polar Pca2₁ phase of ZrO2 with 12.5 cat.% Y and 12.5 cat.% Nb, stress-free, one quasi-random Zr24Y4Nb4O64 cell, single domain, axis 1 the long one and 3 along the polarization as counted from fluorite by PBEsol (remark: not checked against measurements) -> piezoelectric tensor element e33 -1.84 C m⁻², piezoelectric tensor element e31 -2.08 C m⁻², piezoelectric tensor element e32 -1.99 C m⁻², piezoelectric tensor element e15 -0.32 C m⁻², piezoelectric tensor element e24 0.87 C m⁻²
wurtzite ZnO with Mg on 50% of the cation sites, with the dopants filling adjacent basal planes in turn, stress-free, Zn24Mg24O48 cell, single domain by PBEsol (remark: not checked against measurements) -> piezoelectric tensor element e33 1.52 C m⁻², piezoelectric tensor element e31 -0.62 C m⁻², piezoelectric tensor element e15 -0.45 C m⁻², e31,f piezoelectric coefficient of a substrate-clamped film -1.48 C m⁻²
polar Pca2₁ Hf0.5Zr0.5O2 containing Y on 12.5% of cation sites together with compensating O-site vacancies on 3.12% of O sites, (111) film at 0% biaxial strain, one quasi-random Hf14Zr14Y4O62 cell, single domain, axis 1 the long one and 3 along the polarization as counted from fluorite by PBEsol (remark: not checked against measurements) -> piezoelectric tensor element e33 -0.51 C m⁻², piezoelectric tensor element e31 0.20 C m⁻², piezoelectric tensor element e32 -0.93 C m⁻², piezoelectric tensor element e15 0.25 C m⁻², piezoelectric tensor element e24 0.79 C m⁻²
orthorhombic Pca2_1 Hf0.5Zr0.5O2 doped with Si on 3.12% of the cation sites, with uncompensated vacancies on 3.12% of the O sites, stress-free, one quasi-random Zr16Hf15SiO62 cell, single domain, axis 1 the long one and 3 along the polarization as counted from fluorite by r2SCAN+rVV10 (remark: not checked against measurements) -> piezoelectric tensor element e33 -1.27 C m⁻², piezoelectric tensor element e31 -1.53 C m⁻², piezoelectric tensor element e32 -1.73 C m⁻², piezoelectric tensor element e15 -0.20 C m⁻², piezoelectric tensor element e24 0.59 C m⁻²
polar Pca2₁ HfO2 containing Mn on 9.38% of cation sites together with compensating O-site vacancies on 4.69% of O sites, stress-free, one quasi-random Hf29Mn3O61 cell, single domain, axis 1 the long one and 3 along the polarization as counted from fluorite by HSE06 (remark: not checked against measurements; the polar phase is strongly distorted) -> piezoelectric tensor element e33 0.71 C m⁻², piezoelectric tensor element e31 0.62 C m⁻², piezoelectric tensor element e32 -0.47 C m⁻², piezoelectric tensor element e15 -0.11 C m⁻², piezoelectric tensor element e24 0.79 C m⁻²
polar Pca2₁ Hf0.5Zr0.5O2 containing Er on 6.25% of cation sites together with compensating O-site vacancies on 1.56% of O sites, (001) film at -2% biaxial strain, one quasi-random Hf15Zr15Er2O63 cell, single domain, axis 1 the long one and 3 along the polarization as counted from fluorite by r2SCAN (remark: not checked against measurements) -> piezoelectric tensor element e33 -0.66 C m⁻², piezoelectric tensor element e31 -0.68 C m⁻², piezoelectric tensor element e32 -1.59 C m⁻², piezoelectric tensor element e15 -0.01 C m⁻², piezoelectric tensor element e24 0.79 C m⁻²
polar orthorhombic (Pca21) ZrO2 with N on 3.12% of the anion sites and H on 3.12% of the anion sites, stress-free, Zr32O60N2H2 cell, single domain, axis 1 the long one and 3 along the polarization as counted from fluorite by PBEsol (remark: not checked against measurements) -> piezoelectric tensor element e33 -1.18 C m⁻², piezoelectric tensor element e31 -1.34 C m⁻², piezoelectric tensor element e32 -1.64 C m⁻², piezoelectric tensor element e15 -0.21 C m⁻², piezoelectric tensor element e24 0.70 C m⁻²
polar Pca2₁ ZrO2 containing Er on 6.25% of cation sites together with compensating O-site vacancies on 1.56% of O sites, (001) film at 0% biaxial strain, one quasi-random Zr30Er2O63 cell, single domain, axis 1 the long one and 3 along the polarization as counted from fluorite by PBEsol (remark: not checked against measurements) -> piezoelectric tensor element e33 -1.37 C m⁻², piezoelectric tensor element e31 -1.14 C m⁻², piezoelectric tensor element e32 -1.63 C m⁻², piezoelectric tensor element e15 -0.18 C m⁻², piezoelectric tensor element e24 0.75 C m⁻²
polar Pca2₁ HfO2 containing Bi on 6.25% of cation sites together with compensating O-site vacancies on 1.56% of O sites, stress-free, one quasi-random Hf30Bi2O63 cell, single domain, axis 1 the long one and 3 along the polarization as counted from fluorite by r2SCAN (remark: not checked against measurements) -> piezoelectric tensor element e33 -1.24 C m⁻², piezoelectric tensor element e31 -2.03 C m⁻², piezoelectric tensor element e32 -1.54 C m⁻², piezoelectric tensor element e15 -0.38 C m⁻², piezoelectric tensor element e24 0.56 C m⁻²
Hf0.5Zr0.5O2:Te (Pca2₁, Te on 3.12% of cation sites), stress-free, one quasi-random Zr16Hf15TeO64 cell, single domain, axis 1 the long one and 3 along the polarization as counted from fluorite by LDA (remark: not checked against measurements) -> piezoelectric tensor element e33 -1.46 C m⁻², piezoelectric tensor element e31 -1.27 C m⁻², piezoelectric tensor element e32 -1.45 C m⁻², piezoelectric tensor element e15 -0.20 C m⁻², piezoelectric tensor element e24 0.70 C m⁻²
scandium-doped wurtzite GaN (33.3% of cation sites), stress-free, one quasi-random Ga32Sc16N48 cell, single domain by LDA (remark: not checked against measurements) -> piezoelectric tensor element e33 1.82 C m⁻², piezoelectric tensor element e31 -0.58 C m⁻², piezoelectric tensor element e15 -0.28 C m⁻², e31,f piezoelectric coefficient of a substrate-clamped film -1.61 C m⁻²
wurtzite Al0.75Sc0.25N with Zr on 6.25% of the cation sites and compensating vacancies on 2.08% of the cation sites, (0001) film at 0% biaxial strain, one quasi-random Al32Sc12Zr3N48 cell, single domain by PBEsol (remark: not checked against measurements) -> piezoelectric tensor element e33 2.91 C m⁻², piezoelectric tensor element e31 -0.71 C m⁻², piezoelectric tensor element e15 -0.22 C m⁻², e31,f piezoelectric coefficient of a substrate-clamped film -2.60 C m⁻²